Formula, Symmetry, Functional, Remark, Excess enthalpy over a mechanical mixture of C2/m YScAlN3 and C2/m InScAlN3 [meV per atom]
YInSc2Al2N6, #8, LDA, doubtful: it includes the strain energy of another functional's geometry, -1.841